PET-MAD-S 1.6+D3(BJ) (machine-learned potential) run on Mo3Se2S4, neutral V_Se defect in a sheet, 36-atom cell, from the pure elements finished: ΔEf = 2.38 eV
r²SCAN+D3(BJ) run on GaAl6PAs6 (P1), neutral Al vacancy (site 2 of 6), 28-atom cell, from the pure elements (remark: doubtful: it includes the strain energy of another functional's geometry) finished: ΔEf = 4.92 eV
DFT-PBE run on YCoGa5 (P4/mmm), neutral Y vacancy, 28-atom cell, from the pure elements finished: ΔEf = 2.83 eV
SevenNet-l3i5 (machine-learned potential) run on BaThBr6 (Pmma), neutral Br vacancy (7-fold site), 32-atom cell, from the pure elements (remark: doubtful: it includes the strain energy of another functional's geometry) finished: ΔEf = 1.82 eV
LAK run on Hf3TaTi4Si8 (Pm), neutral Hf_Ti defect (site 3 of 4), 32-atom cell, from the pure elements (remark: doubtful: it includes the strain energy of another functional's geometry) finished: ΔEf = 0.08 eV
DFT-PBEsol run on rock-salt zirconium nitride, neutral O_i defect, 32-atom cell, Zr-rich finished: ΔEf = -0.19 eV
MACE-MPA-0 (machine-learned potential) run on HgZnO2 (R3m), neutral Cu interstitial, 28-atom cell, from the pure elements finished: ΔEf = 0.50 eV
DFT-PBEsol run on TaNb2N3 (R32), neutral Ta-on-Nb antisite, under -1% of biaxial strain in the (0001) plane, 24-atom cell, from the pure elements finished: ΔEf = 0.06 eV
MACE-MPA-0 (machine-learned potential) run on ordered KTa0.5Nb0.5O3 (P4/mmm), neutral V_O defect (next to 2 Ta), 30-atom cell, from the pure elements finished: ΔEf = 5.10 eV
SevenNet-0 (machine-learned potential) run on TaTiAl6 (P-6m2), neutral Ti_Al defect (site 1 of 2), 24-atom cell, from the pure elements finished: ΔEf = -0.19 eV
DFT-PBEsol run on BaSrHfTiO6 (F-43m), neutral Sr-on-Ba antisite, 40-atom cell, from the pure elements (remark: doubtful: it includes the strain energy of another functional's geometry) finished: ΔEf = 0.15 eV
PBE+D3(BJ) run on VMoS2Se2 (P-6m2), neutral v_Se defect, 24-atom cell, from the pure elements finished: ΔEf = 2.01 eV
MACE-MPA-0 (machine-learned potential) run on CoNi3Si8 (Pm-3m), neutral V_Si defect, 24-atom cell, from the pure elements finished: ΔEf = 1.14 eV
PBE+D3(BJ) run on ordered In0.75Ga0.25Se (P3m1), neutral Ga_In defect (site 3 of 3), 32-atom cell, from the pure elements finished: ΔEf = -0.12 eV
AM05 run on BiSbO4 (Cmmm), neutral O vacancy (2-fold site), 24-atom cell, from the pure elements (remark: doubtful: it includes the strain energy of another functional's geometry) finished: ΔEf = 2.31 eV
r²SCAN+D3(BJ) run on SrAlGeH (P3m1), neutral V_Sr defect, 36-atom cell, from the pure elements (remark: doubtful: it includes the strain energy of another functional's geometry) finished: ΔEf = 4.98 eV